Compound & Case & Functional & Bader net atomic charge on the reacting Si atom, transition state [e] & Bader net atomic charge on the reacting H atom, transition state [e] & Bader net atomic charge on the reacting N atom, transition state [e] \\
\hline
(0001) surface of β-Si$_{3}$N$_{4}$ covered by 6.0 NH$_{2}$ and 6.0 NH per nm² & reaction N-SiH2(NEt2)* + NH2 → N-SiH(NH2)(NEt2)* + H (ligand's substitution by a radical; following N-H* + SiH2(NEt2)2 → N-SiH2(NEt2)* + HNEt2; the grafted Si is bonded to one NH of the surface), 1.50 nm² cell & r2SCAN+rVV10 & 3.03 & -0.56 & -0.89 \\